First-principles data

When EtOH adsorbed on Si(100)-(2×1), with one OH and one H on each dimer, and every OH on the same side of the row (molecularly adsorbed at 0.85 per nm²) is calculated with r2SCAN+rVV10 in VASP (remark: not checked against measurements), the E_ads (negative for stable adsorption) is -0.82 eV.

We ran ωB97M-V//r2SCAN+rVV10 on HfCl4 on bare low-quartz SiO2(0001) with siloxane bridges (molecularly adsorbed at 0.70 per nm²) (remark: not checked against measurements) and found that its E_ads (negative for stable adsorption) is -0.44 eV.

We ran ωB97M-V//r2SCAN+rVV10 on amorphous Al2O3 bearing 7.2 OH per nm², with adsorbed GaCl3 (molecularly adsorbed at 0.90 per nm²) (remark: not checked against measurements; one small patch, and a learned potential made the glass; counts from the monomer, though the vapour can be largely dimers; the surface is metastable, as it has a lower form; a bond of the surface opens) and found that its E_ads (negative for stable adsorption) is -2.28 eV.